At the anisotropic Eliashberg theory in r2SCAN level, Sc3SbTe2 [C2/c] shows a superconducting temperature by anisotropic Eliashberg theory in r2SCAN of 0.1 K.